With r2SCAN+rVV10, we obtain for Si2H6 adsorbed on Si(111), with one H on each top Si atom (coverage 0.87 per nm², intact) a minimum non-bonding separation of adsorbate Si from surface H of 2.92 Å, a largest-magnitude change in Si-Si bond length on adsorption (signed) of 0.004 Å and a largest Δd(Si-H) on adsorption of 0.001 Å.